Compound  Space group  System  Method  Result
AgCu3I4  Pmn21  interstitial H  the study of a defect (r²SCAN, against HSE06's band edges)  ΔH$_{f}$ of the defect at E$_{F}$ = E$_{VBM}$ + E$_{g}$/2 in its most favorable growth limit 1.34 eV
K3Ca12Bi4Se3Br9  R32  Na on Ca's site  the study of a defect (r²SCAN, against HSE06's band edges, with one trapped carrier's self-interaction removed)  ΔH$_{f}$ of the defect at E$_{F}$ = E$_{VBM}$ + E$_{g}$/2 in its most favorable growth limit 0.08 eV
Sr$_{3}$SbBr$_{3}$  Pmma  Se$_{\mathrm{Br}}$ defect  the study of a defect (r²SCAN, against HSE06's band edges, with one trapped carrier's self-interaction removed)  ΔH$_{f}$ of the defect at E$_{F}$ = E$_{VBM}$ + E$_{g}$/2 in its most favorable growth limit 0.68 eV
MgBe$_{2}$Zn$_{2}$Po$_{5}$  C2  H$_{\mathrm{i}}$ defect  the study of a defect (r²SCAN, against HSE06's band edges)  ΔH$_{f}$ of the defect at E$_{F}$ = E$_{VBM}$ + E$_{g}$/2 in its most favorable growth limit 1.63 eV
ordered Ge$_{0.75}$Si$_{0.25}$Te  Pmn2$_{1}$  H$_{\mathrm{i}}$ defect  the study of a defect (r²SCAN+rVV10, against HSE06's band edges)  ΔH$_{f}$ of the defect at E$_{F}$ = E$_{VBM}$ + E$_{g}$/2 in its most favorable growth limit 1.29 eV
ZnBe$_{4}$Se$_{5}$  I$\bar{4}$  Li$_{\mathrm{Be}}$ defect  the study of a defect (r²SCAN+rVV10, against HSE06's band edges, with one trapped carrier's self-interaction removed)  ΔH$_{f}$ of the defect at E$_{F}$ = E$_{VBM}$ + E$_{g}$/2 in its most favorable growth limit -0.11 eV
Cs$_{2}$Cd$_{3}$Te$_{4}$  Ibam  Na$_{\mathrm{Cd}}$ defect  the study of a defect (r²SCAN+rVV10, against HSE06's band edges, with one trapped carrier's self-interaction removed)  ΔH$_{f}$ of the defect at E$_{F}$ = E$_{VBM}$ + E$_{g}$/2 in its most favorable growth limit -0.16 eV
Ca$_{3}$GeO  R$\bar{3}$m  H$_{\mathrm{i}}$ defect  the study of a defect (r²SCAN, against HSE06's band edges)  ΔH$_{f}$ of the defect at E$_{F}$ = E$_{VBM}$ + E$_{g}$/2 in its most favorable growth limit 0.78 eV
norbergite-type Al$_{3}$BO$_{6}$  -  F$_{\mathrm{O}}$ defect  the study of a defect (r²SCAN, against HSE06's band edges)  ΔH$_{f}$ of the defect at E$_{F}$ = E$_{VBM}$ + E$_{g}$/2 in its most favorable growth limit 2.44 eV
Ti$_{2}$TaO$_{2}$N$_{3}$  Cmcm  Al$_{\mathrm{Ti}}$ defect  the study of a defect (r²SCAN, against HSE06's band edges)  ΔH$_{f}$ of the defect at E$_{F}$ = E$_{VBM}$ + E$_{g}$/2 in its most favorable growth limit 1.68 eV
PdS2  P21/c  interstitial H  the study of a defect (r²SCAN+rVV10, against HSE06's band edges)  ΔH$_{f}$ of the defect at E$_{F}$ = E$_{VBM}$ + E$_{g}$/2 in its most favorable growth limit 1.45 eV
Al$_{5}$C$_{3}$N  P6$_{3}$/mmc  H$_{\mathrm{i}}$ defect  the study of a defect (r²SCAN+rVV10, against HSE06's band edges)  ΔH$_{f}$ of the defect at E$_{F}$ = E$_{VBM}$ + E$_{g}$/2 in its most favorable growth limit 1.07 eV
Zn$_{3}$Al$_{4}$O$_{9}$  P$\bar{1}$  Cu$_{\mathrm{i}}$ defect  the study of a defect (r²SCAN, against HSE06's band edges)  ΔH$_{f}$ of the defect at E$_{F}$ = E$_{VBM}$ + E$_{g}$/2 in its most favorable growth limit 2.47 eV; Cu_i formation energy (E$_{F}$ at midgap, elemental Cu reference) 2.47 eV
Zn$_{2}$AlSbTe$_{2}$  Cc  Mg$_{\mathrm{Al}}$ defect  the study of a defect (r²SCAN+rVV10, against HSE06's band edges)  ΔH$_{f}$ of the defect at E$_{F}$ = E$_{VBM}$ + E$_{g}$/2 in its most favorable growth limit 0.28 eV
BeB$_{2}$O$_{4}$  R$\bar{3}$  Na$_{\mathrm{i}}$ defect  the study of a defect (r²SCAN, against HSE06's band edges, with one trapped carrier's self-interaction removed)  ΔH$_{f}$ of the defect at E$_{F}$ = E$_{VBM}$ + E$_{g}$/2 in its most favorable growth limit 2.41 eV; Na_i formation energy (E$_{F}$ at midgap, elemental Na reference) 0.96 eV
MgInAl2AsSe4  P1  N on Se's site  the study of a defect (r²SCAN+rVV10, against HSE06's band edges, with one trapped carrier's self-interaction removed)  ΔH$_{f}$ of the defect at E$_{F}$ = E$_{VBM}$ + E$_{g}$/2 in its most favorable growth limit 1.91 eV
BeSiO3  R-3c  interstitial Ni  the study of a defect (r²SCAN, against HSE06's band edges)  ΔH$_{f}$ of the defect at E$_{F}$ = E$_{VBM}$ + E$_{g}$/2 in its most favorable growth limit 5.78 eV; Ni_i formation energy (E$_{F}$ at midgap, elemental Ni reference) 5.78 eV
ordered W$_{0.5}$Mo$_{0.5}$S$_{2}$  Pmma  H$_{\mathrm{i}}$ defect  the study of a defect (r²SCAN+rVV10, against HSE06's band edges)  ΔH$_{f}$ of the defect at E$_{F}$ = E$_{VBM}$ + E$_{g}$/2 in its most favorable growth limit 2.10 eV
HfTe8Cl6  P-1  S on Cl's site  the study of a defect (r²SCAN+rVV10, against HSE06's band edges, with one trapped carrier's self-interaction removed)  ΔH$_{f}$ of the defect at E$_{F}$ = E$_{VBM}$ + E$_{g}$/2 in its most favorable growth limit 0.67 eV
Ti3O3N2  C2/m  Al on Ti's site  the study of a defect (r²SCAN, against HSE06's band edges)  ΔH$_{f}$ of the defect at E$_{F}$ = E$_{VBM}$ + E$_{g}$/2 in its most favorable growth limit 1.61 eV
HgI$_{2}$  Ibam  Na$_{\mathrm{Hg}}$ defect  the study of a defect (r²SCAN+rVV10, against HSE06's band edges)  ΔH$_{f}$ of the defect at E$_{F}$ = E$_{VBM}$ + E$_{g}$/2 in its most favorable growth limit 0.65 eV
BaSr$_{2}$O$_{3}$  P$\bar{3}$m1  Ag$_{\mathrm{Sr}}$ defect  the study of a defect (r²SCAN, against HSE06's band edges, with one trapped carrier's self-interaction removed)  ΔH$_{f}$ of the defect at E$_{F}$ = E$_{VBM}$ + E$_{g}$/2 in its most favorable growth limit 0.82 eV
InAlO$_{3}$  P6$_{3}$/mmc  H$_{\mathrm{i}}$ defect  the study of a defect (r²SCAN, against HSE06's band edges)  ΔH$_{f}$ of the defect at E$_{F}$ = E$_{VBM}$ + E$_{g}$/2 in its most favorable growth limit 0.67 eV
ZnGa$_{2}$S$_{4}$  Pnma  P$_{\mathrm{S}}$ defect  the study of a defect (r²SCAN, against HSE06's band edges)  ΔH$_{f}$ of the defect at E$_{F}$ = E$_{VBM}$ + E$_{g}$/2 in its most favorable growth limit 1.25 eV